First-principles data

Formula; Case; Functional; Remark; Peak cross-section of the O K-edge absorption (1st of 4 peaks) [Mb]; Peak cross-section of the O K-edge absorption (2nd of 4 peaks) [Mb]; Peak cross-section of the O K-edge absorption (3rd of 4 peaks) [Mb]; Peak cross-section of the O K-edge absorption (4th of 4 peaks) [Mb]
a-InGaZnO4 obtained at a quenching rate of 270 K ps⁻¹; O atom (neighbours Zn at 2.01 Å (which has 4 O), Zn at 2.05 Å (4 O), Zn at 2.05 Å (4 O), In at 2.19 Å (6 O)), pristine structure from quench run 5, 1 eV line broadening, absolute energy scale set by the measured peak of ZnO; LAK with a full core hole on r2SCAN geometries; "not checked against measurements; a learned potential made the glass"; 0.83; 0.80; 0.52; 0.38